Calculated properties

crystal & space group & system & theory & remark & net moment [μB per atom] \\
\hline
monoclinic MnFeCo16 & C2/m & - & DFT-HSE06 & - & 2.05 \\
CaRuPb2O6 & R-3 & +1.5% uniaxial strain along [1-100] & r2SCAN+rVV10 & - & 0.20 \\
tetragonal FePd6Co & P4/mmm & - & OFR2 & - & 0.91 \\
Sc2Co4SnGe & P4/nmm & - & DFT (LDA) & - & 0.24 \\
AuNiCo6In4 & P3m1 & on the lattice of AuAgCo6In4 & DFT-r2SCAN & - & 0.86 \\
orthorhombic SrFe2Ga5 & Immm & - & DFT-r2SCAN & - & 0.56 \\
CdCoSe2 & P-4m2 & - & DFT (LDA) & not the ground state & 0.73 \\
tetragonal UPtP2 & P4/nmm & - & rMS-RPBEl & - & 0.16 \\
1T-VTe2 & P-3m1 & +3% biaxial strain in the (0001) plane, other dimensions held & rev-vdW-DF2 & - & 0.38 \\
MnCo4Te6 & R-3 & -3% biaxial strain in the (0001) plane & GAM & not the ground state & 0.32 \\
tetragonal Fe2PdB2 & P4/mbm & - & DFT (LDA) & - & 0.61 \\
tetragonal MnFe2Ga & P4/mmm & - & DFT-PBEsol & not the ground state & 1.17 \\
tetragonal Ni4Ag & I4/m & - & DFT-r2SCAN & - & 0.54 \\
orthorhombic Sr2Mn4Si3Ge & Amm2 & under 8 GPa pressure & DFT-PBEsol & - & 0.72 \\
monoclinic V2Sn2S5Se3 & Pm & - & HSE06+D3(BJ) & - & 0.18 \\
Mn2HfZr2S8 & C2/m & - & LDA (VWN) & - & 0.73 \\
Hf2Fe7 & C2/m & - & DFT-r2SCAN & - & 1.73 \\
CoPd3Pt3 & R3m & spins ferromagnetic & DFT-r2SCAN & - & 0.60 \\
monoclinic NiWO4 & P2/c & (010) plane strained biaxially by +2% & vdW-DF2 & - & 0.33 \\
triclinic AgMnPO5 & P-1 & - & DFT-r2SCAN & - & 0.00 \\
orthorhombic K2CuC2O6 & Fdd2 & under 3 GPa pressure & DFT-PBEsol & - & 0.09 \\
hexagonal BaFe4O7 & P6_3/m & +1.5% uniaxial deformation along [1-100] & DFT-PBEsol & not the ground state & 1.00 \\
PrMnTiSn2 & I-4m2 & - & DFT-PBEsol & doubtful & 0.81 \\
orthorhombic TiHf2NbO8 & C222 & - & DFT (LDA) & - & 0.04 \\